Computed values

stannite Ag2ZnSnS4, chromium on the silver site (Cr(Ag)), 25% Cr / AM05 (remark: doubtful: the moment doesn't fit the electron count, so bands are partly filled on this k-mesh) / net spin moment of the cell 4.87 μB / largest spin moment on one atom 3.764 μB
Ta2WVS8 (P-6m2, hexagonal), niobium on the tantalum site (Nb(Ta)), 1 in 6 / HISS (remark: doubtful) / net spin moment of the cell 8.973 μB
CaCuW2O8 (P-1, triclinic), neutral copper-on-tungsten antisite defect (Cu(W)), 36-atom cell / SOGGA (remark: doubtful: the moment doesn't fit the electron count, so bands are partly filled on this k-mesh) / net spin moment of the cell 1.572 μB / largest spin moment on one atom 0.619 μB
SrZnC2O6 (R-3), P substituting for O, 1 in 24 / r2SCAN+D3(BJ)-ATM / net spin moment of the cell 1 μB / largest spin moment on one atom 0.254 μB
Fr2AgAuCl6 (I4/mmm, tetragonal), neutral vacancy on the chlorine sublattice (V(Cl)) (next to 1 Ag), 30-atom cell / DD-RSH-CAM (remark: doubtful) / net spin moment of the cell 0.500 μB / largest spin moment on one atom 0.271 μB
LaScO3 (P-6m2, hexagonal), neutral vacancy on the oxygen sublattice (V(O)), 45-atom cell / r2SCAN (remark: doubtful: the moment doesn't fit the electron count, so bands are partly filled on this k-mesh) / net spin moment of the cell 1 μB / largest spin moment on one atom 0.052 μB
Fe3Al2Si3 (P-1, triclinic), sulfur on the silicon site (S(Si)) (11-fold site), 1 in 12 / TASK (remark: doubtful) / net spin moment of the cell 2 μB / largest spin moment on one atom 0.993 μB
SnS2 (I-42d, tetragonal), antimony on the tin site (Sb(Sn)), 1 in 10 / SCAN+rVV10 / net spin moment of the cell 1 μB / largest spin moment on one atom 0.136 μB
Gd2Nb2PO7 (P1, triclinic), far pair / PBEsol+SOC (remark: doubtful) / net spin moment of the cell 27.82 μB / largest spin moment on one atom 6.739 μB / largest orbital moment on one atom, in size 0.025 μB
ordered Ga0.75Al0.25N (Pmm2, orthorhombic), silicon on the nitrogen site (Si(N)) (next to 1 Al and 3 Ga), 1 in 16 / r2SCAN+D3(BJ)-ATM / net spin moment of the cell 1 μB / largest spin moment on one atom 0.240 μB
ilmenite NiTiO3, tin on the nickel site (Sn(Ni)), 12.5% Sn / r2SCAN (remark: not the ground state) / net spin moment of the cell 12 μB / largest spin moment on one atom 1.616 μB
Cd2HgSe3 (R3, rhombohedral), neutral vacancy on the cadmium sublattice (V(Cd)) (site 2 of 2), 24-atom cell / LDA (remark: doubtful: the moment doesn't fit the electron count, so bands are partly filled on this k-mesh) / net spin moment of the cell 1.175 μB / largest spin moment on one atom 0.206 μB
ordered Hg0.25Zn0.75S0.5Se0.5 (P3m1, trigonal), neutral vacancy on the mercury sublattice (V(Hg)) (next to 4 Se), 48-atom cell / r2SCAN (remark: doubtful) / net spin moment of the cell 0.235 μB / largest spin moment on one atom 0.049 μB
2H-MoSe2, calcium on the molybdenum site (Ca(Mo)), 5.56% Ca / LDA (remark: doubtful: the moment doesn't fit the electron count, so bands are partly filled on this k-mesh) / net spin moment of the cell 1.443 μB / largest spin moment on one atom 0.161 μB
CuBC4N4 (P-43m, cubic), bromine on the boron site (Br(B)), 1 in 4 / r2SCAN+D3(BJ) / net spin moment of the cell 2 μB / largest spin moment on one atom 1.017 μB
GaAlS3 (R32, rhombohedral), phosphorus on the sulfur site (P(S)) (site 1 of 2), 1 in 24 / LDA / net spin moment of the cell 1 μB / largest spin moment on one atom 0.537 μB
Ba2SrSeO6 (Fm-3m, cubic), bromine on the oxygen site (Br(O)), 1 in 24 / TM / net spin moment of the cell 1 μB / largest spin moment on one atom 0.181 μB
Pt7Cu (Fm-3m, cubic), cobalt on the platinum site (Co(Pt)) (next to 12 Pt), 1 in 28 / r2SCAN (remark: doubtful) / net spin moment of the cell 3.883 μB
Cd3InAlO6 (R3m, rhombohedral), neutral vacancy on the cadmium sublattice (V(Cd)) (site 1 of 3), 33-atom cell / AM05 / net spin moment of the cell 2 μB / largest spin moment on one atom 0.467 μB
MnHfAs2O8 (I-4m2, tetragonal), neutral manganese-on-arsenic antisite defect (Mn(As)) (site 2 of 2), 36-atom cell / PBEsol+U (remark: not the ground state) / net spin moment of the cell 17 μB / largest spin moment on one atom 4.680 μB
Mo3VSe3Te5 (P3m1, trigonal), aluminum on the molybdenum site (Al(Mo)) (site 2 of 3), 1 in 9 / HSE06 / net spin moment of the cell 4.615 μB / largest spin moment on one atom 1.596 μB
Na5CuO2Te (P4/mmm, tetragonal), iodine on the tellurium site (I(Te)), 1 in 4 / r2SCAN / net spin moment of the cell 1 μB / largest spin moment on one atom 0.020 μB
Lu2GeSiO7 (Cm, monoclinic), gallium on the silicon site (Ga(Si)), 1 in 4 / PBEsol / net spin moment of the cell 1 μB / largest spin moment on one atom 0.130 μB
ordered Sn1.5Si1.5N4 (P-6, hexagonal), bismuth on the silicon site (Bi(Si)), 1 in 6 / PBEsol+D3 (remark: doubtful) / net spin moment of the cell 0.312 μB / largest spin moment on one atom 0.041 μB